Calculated properties

* monoclinic Bi4 S3 Se3 [Pm]: r²SCAN+rVV10 me* 0.56 mₑ